Relaxed structures from a DFT study of iPrOH adsorbed on Si(111), with one CH3 on each top Si atom

They can include metastable forms and reference structures, such as a clean host or a free molecule. Learned potentials proposed many of the starting structures, and made any amorphous part.

A slab (C12H44OSi54), relaxed in r2SCAN+rVV10 with the first 27 atoms held:
111
Lattice="11.531 0 0 -5.7655 9.9862 0 0 0 32" pbc="T T F"
H 1.919 1.111 5
H 5.762 1.111 5
H 9.606 1.111 5
H -0.003 4.44 5
H 3.841 4.44 5
H 7.684 4.44 5
H -1.925 7.769 5
H 1.919 7.769 5
H 5.762 7.769 5
Si 1.922 1.11 6.495
Si 5.766 1.11 6.495
Si 9.609 1.11 6.495
Si 0 4.438 6.495
Si 3.844 4.438 6.495
Si 7.687 4.438 6.495
Si -1.922 7.767 6.495
Si 1.922 7.767 6.495
Si 5.766 7.767 6.495
Si 0 0 7.28
Si 3.844 0 7.28
Si 7.687 0 7.28
Si -1.922 3.329 7.28
Si 1.922 3.329 7.28
Si 5.766 3.329 7.28
Si -3.844 6.657 7.28
Si 0 6.657 7.28
Si 3.844 6.657 7.28
Si 0 0.001 9.629
Si 3.845 0.001 9.628
Si 7.686 0.001 9.628
Si -1.923 3.329 9.629
Si 1.922 3.329 9.629
Si 5.765 3.329 9.629
Si -3.844 6.658 9.629
Si -0.001 6.658 9.629
Si 3.843 6.658 9.629
Si 0 2.22 10.415
Si 3.844 2.219 10.415
Si 7.687 2.219 10.413
Si -1.922 5.548 10.415
Si 1.921 5.549 10.414
Si 5.766 5.548 10.414
Si -3.842 8.877 10.412
Si 0 8.876 10.415
Si 3.843 8.878 10.411
Si 0 2.22 12.765
Si 3.844 2.218 12.765
Si 7.686 2.221 12.763
Si -1.921 5.549 12.765
Si 1.92 5.548 12.764
Si 5.766 5.546 12.764
Si -3.84 8.877 12.761
Si -0.001 8.877 12.765
Si 3.839 8.88 12.759
Si 5.763 7.771 13.538
Si 1.921 1.109 13.554
Si 5.767 1.109 13.557
Si 9.608 1.111 13.554
Si 0 4.439 13.558
Si 3.843 4.437 13.552
Si 7.69 4.439 13.556
Si -1.92 7.766 13.559
Si 1.922 7.767 13.556
C 5.785 7.775 15.444
C 1.922 1.106 15.461
C 5.764 1.103 15.463
C 9.61 1.111 15.461
C 0.004 4.441 15.464
C 3.839 4.443 15.458
C 7.684 4.412 15.459
C -1.911 7.757 15.462
C 1.935 7.773 15.462
H 2.521 0.28 15.849
H 10.209 0.286 15.85
H 8.322 3.61 15.835
H 6.674 4.234 15.832
H 2.828 4.311 15.849
H 4.225 5.389 15.84
H -1.267 6.965 15.846
H 6.431 6.975 15.81
H 2.344 8.709 15.846
H 6.168 8.726 15.821
H 6.364 0.279 15.852
H 0.907 1.001 15.851
H 4.75 0.991 15.851
H 8.597 1.004 15.852
H 2.338 2.035 15.854
H 6.175 2.034 15.86
H 10.025 2.042 15.851
H 0.596 3.611 15.854
H 4.463 3.64 15.856
H -1.01 4.346 15.858
H 0.428 5.368 15.852
H 8.037 5.35 15.892
H 2.544 6.955 15.851
H -2.91 7.582 15.864
H 4.784 7.622 15.855
H 0.925 7.659 15.861
H -1.547 8.707 15.857
H 5.829 5.594 17.523
H 7.085 7.546 17.91
O 7.408 6.711 18.263
H 7.563 4.153 18.54
C 6.271 5.87 18.492
H 4.879 7.494 18.808
C 6.794 4.617 19.159
H 5.987 3.899 19.31
C 5.221 6.589 19.318
H 4.35 5.951 19.481
H 7.232 4.862 20.129
H 5.633 6.874 20.289

A slab (C12H44OSi54), relaxed in r2SCAN+rVV10 with the first 27 atoms held:
111
Lattice="11.531 0 0 -5.7655 9.9862 0 0 0 32" pbc="T T F"
H 1.919 1.111 5
H 5.762 1.111 5
H 9.606 1.111 5
H -0.003 4.44 5
H 3.841 4.44 5
H 7.684 4.44 5
H -1.925 7.769 5
H 1.919 7.769 5
H 5.762 7.769 5
Si 1.922 1.11 6.495
Si 5.766 1.11 6.495
Si 9.609 1.11 6.495
Si 0 4.438 6.495
Si 3.844 4.438 6.495
Si 7.687 4.438 6.495
Si -1.922 7.767 6.495
Si 1.922 7.767 6.495
Si 5.766 7.767 6.495
Si 0 0 7.28
Si 3.844 0 7.28
Si 7.687 0 7.28
Si -1.922 3.329 7.28
Si 1.922 3.329 7.28
Si 5.766 3.329 7.28
Si -3.844 6.657 7.28
Si 0 6.657 7.28
Si 3.844 6.657 7.28
Si 0 0.001 9.629
Si 3.843 0.002 9.629
Si 7.687 0.002 9.629
Si -1.922 3.329 9.629
Si 1.922 3.33 9.629
Si 5.764 3.329 9.628
Si -3.844 6.658 9.629
Si -0.001 6.658 9.629
Si 3.843 6.659 9.629
Si 0.002 2.22 10.415
Si 3.844 2.22 10.417
Si 7.687 2.221 10.414
Si -1.922 5.548 10.415
Si 1.922 5.548 10.415
Si 5.765 5.548 10.413
Si -3.843 8.878 10.414
Si 0 8.878 10.414
Si 3.843 8.878 10.415
Si 0.001 2.219 12.764
Si 3.84 2.216 12.768
Si 7.686 2.219 12.764
Si -1.922 5.547 12.766
Si 1.92 5.545 12.765
Si 5.764 5.543 12.762
Si -3.844 8.878 12.764
Si -0.002 8.878 12.764
Si 3.841 8.878 12.765
Si 5.765 7.763 13.544
Si 1.919 1.108 13.565
Si 5.765 1.11 13.558
Si 9.61 1.112 13.553
Si -0.001 4.436 13.558
Si 3.842 4.436 13.557
Si 7.687 4.437 13.556
Si -1.922 7.766 13.555
Si 1.92 7.765 13.551
C 1.933 1.11 15.47
C 5.772 1.116 15.464
C 9.617 1.141 15.454
C 0.003 4.44 15.465
C 3.845 4.446 15.463
C 7.681 4.45 15.463
C -1.916 7.771 15.462
C 1.921 7.779 15.457
C 5.774 7.787 15.451
H 6.183 2.051 15.849
H 9.968 2.107 15.821
H 4.251 5.384 15.847
H 8.095 5.384 15.846
H 6.408 6.991 15.848
H -1.505 8.705 15.849
H 2.301 8.733 15.83
H 6.154 8.747 15.805
H 2.551 0.295 15.853
H 6.379 0.297 15.856
H 10.278 0.378 15.868
H 0.932 0.99 15.889
H 4.761 1.005 15.86
H 8.615 0.974 15.856
H 2.343 2.046 15.854
H 0.591 3.609 15.857
H 4.452 3.629 15.858
H 8.278 3.628 15.863
H -1.011 4.348 15.857
H 2.833 4.331 15.856
H 6.666 4.347 15.851
H 0.429 5.367 15.851
H -1.313 6.949 15.853
H 2.553 6.984 15.858
H 0.913 7.642 15.853
H -2.928 7.661 15.855
H 4.766 7.654 15.85
H 3.731 9.034 17.618
H 6.032 8.889 18.007
O 5.569 9.669 18.327
H 9.405 1.379 18.455
C 4.208 9.296 18.573
C 9.291 0.536 19.139
H 4.639 7.232 19.067
H 8.227 0.349 19.289
C 4.129 8.097 19.502
H 3.089 7.813 19.68
H 9.739 0.808 20.097
H 4.597 8.328 20.461

A slab (C12H44OSi54), relaxed in r2SCAN+rVV10 with the first 27 atoms held:
111
Lattice="11.531 0 0 -5.7655 9.9862 0 0 0 32" pbc="T T F"
H 1.919 1.111 5
H 5.762 1.111 5
H 9.606 1.111 5
H -0.003 4.44 5
H 3.841 4.44 5
H 7.684 4.44 5
H -1.925 7.769 5
H 1.919 7.769 5
H 5.762 7.769 5
Si 1.922 1.11 6.495
Si 5.766 1.11 6.495
Si 9.609 1.11 6.495
Si 0 4.438 6.495
Si 3.844 4.438 6.495
Si 7.687 4.438 6.495
Si -1.922 7.767 6.495
Si 1.922 7.767 6.495
Si 5.766 7.767 6.495
Si 0 0 7.28
Si 3.844 0 7.28
Si 7.687 0 7.28
Si -1.922 3.329 7.28
Si 1.922 3.329 7.28
Si 5.766 3.329 7.28
Si -3.844 6.657 7.28
Si 0 6.657 7.28
Si 3.844 6.657 7.28
Si -0.001 0.001 9.628
Si 3.843 0.001 9.629
Si 7.687 0.001 9.629
Si -1.923 3.329 9.629
Si 1.921 3.329 9.629
Si 5.764 3.329 9.629
Si -3.845 6.658 9.629
Si -0.001 6.658 9.629
Si 3.842 6.657 9.629
Si -0.001 2.219 10.414
Si 3.843 2.22 10.415
Si 7.687 2.219 10.415
Si -1.922 5.548 10.414
Si 1.921 5.548 10.416
Si 5.764 5.548 10.414
Si -3.844 8.877 10.413
Si 0 8.877 10.413
Si 3.844 8.877 10.412
Si 0 2.221 12.763
Si 3.842 2.22 12.766
Si 7.686 2.217 12.765
Si -1.921 5.545 12.764
Si 1.919 5.547 12.766
Si 5.763 5.547 12.764
Si -3.843 8.876 12.762
Si 0 8.875 12.762
Si 3.845 8.877 12.762
Si 1.92 1.109 13.554
Si 5.764 1.107 13.555
Si 9.61 1.109 13.553
Si 0 4.438 13.561
Si 3.842 4.439 13.558
Si 7.686 4.437 13.552
Si -1.922 7.765 13.55
Si 1.925 7.767 13.551
Si 5.767 7.766 13.553
C 1.919 1.112 15.462
C 5.763 1.108 15.463
C 9.606 1.107 15.461
C -0.016 4.425 15.463
C 3.84 4.444 15.465
C 7.684 4.447 15.459
C -1.923 7.78 15.454
C 1.921 7.773 15.456
C 5.767 7.771 15.46
H 8.591 0.997 15.847
H 2.325 2.048 15.85
H -1.031 4.274 15.836
H 8.085 5.39 15.836
H -2.933 7.64 15.843
H 0.908 7.64 15.838
H 4.754 7.657 15.85
H -1.548 8.735 15.83
H 2.316 8.716 15.84
H 6.174 8.707 15.847
H 2.524 0.293 15.854
H 6.359 0.28 15.852
H 10.207 0.284 15.851
H 0.905 0.999 15.85
H 4.749 1.005 15.852
H 6.181 2.038 15.852
H 10.016 2.04 15.853
H 0.606 3.616 15.852
H 4.437 3.619 15.858
H 8.299 3.638 15.858
H 2.826 4.345 15.856
H 6.673 4.329 15.851
H 0.35 5.36 15.888
H 4.259 5.375 15.851
H -1.287 6.995 15.867
H 2.532 6.96 15.852
H 6.372 6.952 15.853
H -2.143 5.683 17.926
O 0.282 6.679 18.115
H 0.844 7.451 18.236
H -1.952 8.18 18.33
H -1.048 4.572 18.76
C -1.614 5.498 18.864
C -0.687 6.654 19.171
C -1.425 7.978 19.264
H -0.731 8.802 19.454
H -2.351 5.373 19.659
H -0.171 6.459 20.123
H -2.151 7.961 20.079

A slab (C12H44OSi54), relaxed in r2SCAN+rVV10 with the first 27 atoms held:
111
Lattice="11.531 0 0 -5.7655 9.9862 0 0 0 32" pbc="T T F"
H 1.919 1.111 5
H 5.762 1.111 5
H 9.606 1.111 5
H -0.003 4.44 5
H 3.841 4.44 5
H 7.684 4.44 5
H -1.925 7.769 5
H 1.919 7.769 5
H 5.762 7.769 5
Si 1.922 1.11 6.495
Si 5.766 1.11 6.495
Si 9.609 1.11 6.495
Si 0 4.438 6.495
Si 3.844 4.438 6.495
Si 7.687 4.438 6.495
Si -1.922 7.767 6.495
Si 1.922 7.767 6.495
Si 5.766 7.767 6.495
Si 0 0 7.28
Si 3.844 0 7.28
Si 7.687 0 7.28
Si -1.922 3.329 7.28
Si 1.922 3.329 7.28
Si 5.766 3.329 7.28
Si -3.844 6.657 7.28
Si 0 6.657 7.28
Si 3.844 6.657 7.28
Si 0 0.001 9.629
Si 3.843 0.001 9.627
Si 7.688 0 9.629
Si -1.922 3.329 9.629
Si 1.921 3.329 9.629
Si 5.766 3.33 9.629
Si -3.844 6.658 9.629
Si 0 6.658 9.629
Si 3.844 6.658 9.629
Si 0 2.219 10.415
Si 3.844 2.22 10.413
Si 7.688 2.219 10.414
Si -1.921 5.548 10.414
Si 1.922 5.548 10.413
Si 5.766 5.548 10.414
Si -3.842 8.877 10.412
Si 0 8.878 10.412
Si 3.845 8.876 10.415
Si 0 2.218 12.765
Si 3.843 2.222 12.763
Si 7.689 2.218 12.764
Si -1.92 5.548 12.764
Si 1.922 5.549 12.762
Si 5.767 5.55 12.763
Si -3.845 8.877 12.761
Si -0.002 8.878 12.761
Si 3.845 8.876 12.765
Si 1.92 7.769 13.55
Si 1.924 1.109 13.553
Si 5.765 1.111 13.553
Si 9.61 1.107 13.557
Si 0.003 4.438 13.554
Si 3.846 4.441 13.552
Si 7.689 4.438 13.552
Si -1.922 7.768 13.552
Si 5.767 7.768 13.557
C 1.925 1.107 15.461
C 5.765 1.11 15.46
C 9.61 1.103 15.464
C 0.007 4.438 15.462
C 3.841 4.437 15.457
C 7.687 4.432 15.459
C -1.914 7.767 15.46
C 1.922 7.766 15.454
C 5.796 7.763 15.458
H 2.531 0.286 15.848
H 6.371 0.29 15.849
H 4.752 0.996 15.849
H 4.471 3.634 15.845
H 8.298 3.615 15.848
H 2.829 4.284 15.839
H 6.672 4.306 15.84
H 0.425 5.369 15.849
H -1.309 6.944 15.845
H 2.549 6.959 15.837
H 6.441 6.963 15.824
H 0.91 7.633 15.842
H -1.5 8.699 15.848
H 2.318 8.704 15.848
H 6.186 8.707 15.844
H 10.201 0.272 15.853
H 0.913 0.991 15.852
H 8.595 1.003 15.852
H 2.334 2.041 15.851
H 6.173 2.044 15.85
H 10.031 2.03 15.857
H 0.606 3.612 15.85
H -1.007 4.333 15.855
H 4.205 5.383 15.864
H 8.082 5.369 15.857
H 4.807 7.608 15.892
H -2.925 7.656 15.855
H 5.825 5.433 17.872
O 3.698 6.974 18.099
H 2.751 7.04 18.252
H 3.621 4.293 18.378
H 6.211 6.983 18.634
C 5.736 6.014 18.792
C 4.276 6.193 19.152
C 3.551 4.867 19.304
H 2.493 5.023 19.534
H 6.266 5.488 19.587
H 3.985 4.277 20.115
H 4.205 6.756 20.094
